First-principles data

Calculations on As2 Ba1 Ca1 Zn1 [Cmc2_1, orthorhombic] with MACE-MPA-0+D3(BJ) (machine-learned potential) yield a bulk elastic modulus of 52 GPa.

Calculations on Cs1 H1 O1 [Cmc2_1, orthorhombic] (+3% (001) biaxial strain, out-of-plane dimension fixed) with MACE-MPA-0 (machine-learned potential) (remark: doubtful) yield an energy difference ΔE with respect to the unstrained lattice of 1.918 meV per atom and a ⟨σ_∥⟩ (tension positive) of 0.299 GPa.